Simulation summary

DFT (PBEsol) run on silver cobaltite (AgCoO₂) in R-3m, neutral missing Ag atom, periodic cell with 28 atoms finished: net spin moment of the cell = 1.001 μB, largest spin moment on one atom = 0.128 μB
revPBE run on MgZnO2 in P3m1, Ga substituting for Zn (site 3 of 3), 16.7% Ga (remark: doubtful) finished: net spin moment of the cell = 0.281 μB, largest spin moment on one atom = 0.116 μB
HSE06@PBE run on Mo1 Se4 W1, neutral missing Mo atom in a sheet, periodic cell with 36 atoms finished: net spin moment of the cell = 1.999 μB, largest spin moment on one atom = 0.250 μB
DFT (PBE) run on F1 H2 La1 in P6/mmm, neutral missing La atom, periodic cell with 32 atoms (remark: doubtful) finished: net spin moment of the cell = 0.333 μB, largest spin moment on one atom = 0.044 μB
DFT (PBE) run on As1 Na1 Zn1 in P4/nmm, neutral missing Zn atom, periodic cell with 24 atoms (remark: doubtful) finished: net spin moment of the cell = 0.211 μB, largest spin moment on one atom = 0.016 μB
DFT (PBE) run on Al1 In2 N4 Sc1 in P-42m, Hg on the Al site, 1/4 substitution finished: net spin moment of the cell = 0.928 μB, largest spin moment on one atom = 0.111 μB
DFT (PBEsol) run on Ga1 N6 Sc4 Y1 in P2/m, neutral missing Sc atom (site 2 of 2), periodic cell with 24 atoms (remark: doubtful) finished: net spin moment of the cell = 0.928 μB
DFT-LDA run on paradamite (HZn₂AsO₅), Si on the As site, 1/4 substitution (remark: doubtful) finished: net spin moment of the cell = 0.479 μB, largest spin moment on one atom = 0.075 μB
DFT (PBE) run on Hg1 P6 Sn3 Zn2 in P-4m2, In on the Sn site (site 2 of 2), 1/6 substitution (remark: doubtful) finished: net spin moment of the cell = 0.352 μB, largest spin moment on one atom = 0.025 μB
DFT (PBEsol) run on As1 Mg3 P1 in Pmm2, neutral missing As atom, periodic cell with 30 atoms (remark: doubtful) finished: net spin moment of the cell = 0.331 μB, largest spin moment on one atom = 0.012 μB
DFT (PBEsol) run on phenacite-type trigermanium tetranitride, neutral missing N atom (site 1 of 2), periodic cell with 28 atoms (remark: doubtful) finished: net spin moment of the cell = 0.388 μB, largest spin moment on one atom = 0.042 μB
DFT (PBEsol) run on BST 50/50 (BaSrTi₂O₆) in Pm, vanadium on the Ti site (site 2 of 2), doped with 12.5% vanadium finished: net spin moment of the cell = 0.999 μB, largest spin moment on one atom = 0.720 μB
DFT (PBEsol) run on Cl8 Li6 Zn1 in Fm-3m, neutral missing Cl atom (6-fold site), periodic cell with 30 atoms finished: net spin moment of the cell = 1 μB, largest spin moment on one atom = 0.015 μB
PBE+D3(BJ) run on beta-titanous chloride, neutral missing Ti atom, periodic cell with 24 atoms finished: net spin moment of the cell = 0.000 μB, largest spin moment on one atom = 0.000 μB
PBEsol+D3(BJ) run on willemite-II trisilicon tetranitride, Se on the N site, 1/16 substitution (remark: doubtful) finished: net spin moment of the cell = 0.125 μB, largest spin moment on one atom = 0.006 μB
HSEsol run on WV3O8 in Pmm2, N substituting for O (site 5 of 6), 6.25% N finished: net spin moment of the cell = 9 μB, largest spin moment on one atom = 1.453 μB
r2SCAN meta-GGA run on LiNbO3-type lithium metatantalate, neutral missing Li atom, periodic cell with 40 atoms finished: net spin moment of the cell = 1 μB, largest spin moment on one atom = 0.124 μB
r2SCAN meta-GGA run on Al2 In1 P3 in Pmm2, neutral missing P atom (site 4 of 4), periodic cell with 24 atoms (remark: doubtful) finished: net spin moment of the cell = 0.494 μB, largest spin moment on one atom = 0.030 μB
DFT (PBE) run on scheelite-type hafnium germanate, In on the Ge site, 1/4 substitution finished: net spin moment of the cell = 1 μB, largest spin moment on one atom = 0.094 μB
DFT-LDA run on Al3 In1 O6 in R3, Zr on the Al site (site 1 of 3), 1/12 substitution (remark: doubtful) finished: net spin moment of the cell = 0.000 μB, largest spin moment on one atom = 0.000 μB
DFT-LDA run on Zn6S2Se3Te in P3m1, Sb substituting for Se (site 1 of 3), 1 in 9 (remark: doubtful) finished: net spin moment of the cell = 0.243 μB, largest spin moment on one atom = 0.099 μB
DFT (PBEsol) run on Ba2 O9 Sr1 Ti3 in P4mm, Cl on the O site (site 6 of 6), doped with 11.1% chlorine (remark: doubtful) finished: net spin moment of the cell = 0.184 μB, largest spin moment on one atom = 0.076 μB
DFT-LDA run on Al1 In1 Se1 Te1 in P3m1, Co on the In site (next to 1 Al and 3 Te), 1/8 substitution (remark: doubtful) finished: net spin moment of the cell = 0.219 μB, largest spin moment on one atom = 0.275 μB
r2SCAN meta-GGA run on Mg1 Te2 Zn1 in R3m, Ga on the Zn site (site 1 of 2), 1/8 substitution (remark: doubtful: the moment doesn't fit the electron count, so bands are partly filled on this k-mesh) finished: net spin moment of the cell = 0.596 μB, largest spin moment on one atom = 0.139 μB
PBE0 run on InAl3N4 in P3m1, Si substituting for Al (site 1 of 3), 8.33% Si (remark: doubtful) finished: net spin moment of the cell = 0.500 μB, largest spin moment on one atom = 0.036 μB
DFT (PBE) run on CsMnSb in P4/nmm, Bi substituting for Sb, 1 in 8 finished: net spin moment of the cell = 0.000 μB, largest spin moment on one atom = 4.484 μB
r2SCAN+rVV10 run on Al1 In1 P2 in P-4m2, Pb on the In site, 1/8 substitution finished: net spin moment of the cell = 0.926 μB, largest spin moment on one atom = 0.094 μB
DFT-LDA run on Cd1 Mg1 O6 Si1 Sn1 in R3, neutral Cd-on-Sn antisite defect, periodic cell with 70 atoms finished: net spin moment of the cell = 1.999 μB, largest spin moment on one atom = 0.213 μB
DFT (PBEsol) run on Al2 As3 B1 in P3m1, Ge on the B site (site 2 of 2), 1/6 substitution (remark: doubtful) finished: net spin moment of the cell = 0.253 μB, largest spin moment on one atom = 0.025 μB
DFT-LDA run on La3 O6 Sc1 in Amm2, F on the O site (next to 5 La, 2 O and 1 Sc), doped with 8.33% fluorine (remark: doubtful) finished: net spin moment of the cell = 0.000 μB, largest spin moment on one atom = 0.000 μB
DFT (PBEsol) run on Li4NaF5 in I4/mmm, Zn substituting for Li (site 1 of 2), 1 in 20 finished: net spin moment of the cell = 1 μB, largest spin moment on one atom = 0.170 μB
r2SCAN meta-GGA run on La2Ti2O7 in Cmc21, V substituting for Ti (site 2 of 2), 1 in 8 finished: net spin moment of the cell = 1 μB